Calculated properties

| Compound | Symmetry | Functional | Result |
|---|---|---|---|
| barium nickel tantalate | #164 | r²SCAN+U | electric field gradient (EFG) V_zz at nickel nuclei 0.059 ×10²¹ V/m²; EFG asymmetry parameter η at the Ni site 0.05; modulus of the nickel nuclear quadrupole coupling e²Qq/h 0.232 MHz; highest pure quadrupole resonance frequency of nickel 0.116 MHz; electric field gradient (EFG) V_zz at tantalum nuclei 2.83 ×10²¹ V/m²; EFG asymmetry parameter η at the Ta site 0.01 |
| La4GaSbN | #63 | r²SCAN+rVV10 | electric field gradient (EFG) V_zz at gallium nuclei -1.06 ×10²¹ V/m²; EFG asymmetry parameter η at the Ga site 0.30; modulus of the gallium nuclear quadrupole coupling e²Qq/h 4.40 MHz; highest pure quadrupole resonance frequency of gallium 2.23 MHz; electric field gradient (EFG) V_zz at antimony nuclei -9.38 ×10²¹ V/m²; EFG asymmetry parameter η at the Sb site 0.33 |
| C10H12AgF4N2NbO3 | Cmme | r²SCAN+rVV10 | electric field gradient (EFG) V_zz at silver nuclei -23.5 ×10²¹ V/m²; EFG asymmetry parameter η at the Ag site 0.05; electric field gradient (EFG) V_zz at niobium nuclei -10.4 ×10²¹ V/m²; EFG asymmetry parameter η at the Nb site 0.36; modulus of the niobium nuclear quadrupole coupling e²Qq/h 80.1 MHz; highest pure quadrupole resonance frequency of niobium 13.2 MHz |
| La2Rh6SnB | #166 | r2SCAN meta-GGA | electric field gradient (EFG) V_zz at lanthanum nuclei 3.14 ×10²¹ V/m²; EFG asymmetry parameter η at the La site 0.00; modulus of the lanthanum nuclear quadrupole coupling e²Qq/h 15.6 MHz; highest pure quadrupole resonance frequency of lanthanum 3.35 MHz; electric field gradient (EFG) V_zz at rhodium nuclei -7.44 ×10²¹ V/m²; EFG asymmetry parameter η at the Rh site 0.87 |
| NaTlN | #12 | r2SCAN meta-GGA | electric field gradient (EFG) V_zz at nitrogen nuclei -4.93 ×10²¹ V/m²; EFG asymmetry parameter η at the N site 0.05; modulus of the nitrogen nuclear quadrupole coupling e²Qq/h 2.44 MHz; highest pure quadrupole resonance frequency of nitrogen 1.86 MHz |
| HfS2Br2 | #2 | r²SCAN+rVV10 | electric field gradient (EFG) V_zz at hafnium nuclei -3.34 ×10²¹ V/m²; EFG asymmetry parameter η at the Hf site 0.30; modulus of the hafnium nuclear quadrupole coupling e²Qq/h 272 MHz; highest pure quadrupole resonance frequency of hafnium 57.7 MHz |
| CoCl2·H2O | #33 | r²SCAN+U+rVV10 | electric field gradient (EFG) V_zz at cobalt nuclei -8.38 ×10²¹ V/m²; EFG asymmetry parameter η at the Co site 0.69; modulus of the cobalt nuclear quadrupole coupling e²Qq/h 85.1 MHz; highest pure quadrupole resonance frequency of cobalt 17.3 MHz; electric field gradient (EFG) V_zz at oxygen nuclei -15.9 ×10²¹ V/m²; EFG asymmetry parameter η at the O site 0.57 |
| bismuth selenide chloride | #62 | r²SCAN+rVV10 | electric field gradient (EFG) V_zz at chlorine nuclei -7.07 ×10²¹ V/m²; EFG asymmetry parameter η at the Cl site 0.26; modulus of the chlorine nuclear quadrupole coupling e²Qq/h 14.0 MHz; highest pure quadrupole resonance frequency of chlorine 7.06 MHz |
| Ba2InSbO | P21/m | r²SCAN+rVV10 | electric field gradient (EFG) V_zz at indium nuclei -10.8 ×10²¹ V/m²; EFG asymmetry parameter η at the In site 0.28; modulus of the indium nuclear quadrupole coupling e²Qq/h 202 MHz; highest pure quadrupole resonance frequency of indium 33.4 MHz; electric field gradient (EFG) V_zz at antimony nuclei -15.8 ×10²¹ V/m²; EFG asymmetry parameter η at the Sb site 0.08 |
| LaYSb2 | #166 | r²SCAN+rVV10 | electric field gradient (EFG) V_zz at antimony nuclei 0.05 ×10²¹ V/m²; EFG asymmetry parameter η at the Sb site 0.00; modulus of the antimony nuclear quadrupole coupling e²Qq/h 0.666 MHz; highest pure quadrupole resonance frequency of antimony 0.200 MHz |
| LaNiNb2N4 | #63 | r2SCAN meta-GGA | electric field gradient (EFG) V_zz at lanthanum nuclei 10.4 ×10²¹ V/m²; EFG asymmetry parameter η at the La site 0.95; modulus of the lanthanum nuclear quadrupole coupling e²Qq/h 51.7 MHz; highest pure quadrupole resonance frequency of lanthanum 10.0 MHz; electric field gradient (EFG) V_zz at nickel nuclei 5.59 ×10²¹ V/m²; EFG asymmetry parameter η at the Ni site 0.69 |
| HfCuSiAs | #129 | r2SCAN meta-GGA | electric field gradient (EFG) V_zz at hafnium nuclei 4.25 ×10²¹ V/m²; EFG asymmetry parameter η at the Hf site 0.00; modulus of the hafnium nuclear quadrupole coupling e²Qq/h 346 MHz; highest pure quadrupole resonance frequency of hafnium 74.1 MHz; electric field gradient (EFG) V_zz at copper nuclei 1.70 ×10²¹ V/m²; EFG asymmetry parameter η at the Cu site 0.00 |